amorphous InGaZnO4 of low density (4.75 g/cm³), O atom (bonded to 2 In and 1 Ga; 3.34 Å from the defect) at interstitial H (charge -1; as a hydroxyl; nearest metals Ga at 2.4 Å, Zn at 2.6 Å, In at 2.6 Å, Ga at 3.0 Å and Ga at 3.1 Å) by LAK on r2SCAN geometries (remark: such values missed their lab check; a learned potential made the glass; metals trap two of the electrons, and in HSE06 such forms are almost never as stable as charge +1; includes a lasting rearrangement of the glass) -> quadrupole coupling C_Q of ¹⁷O 5.36 MHz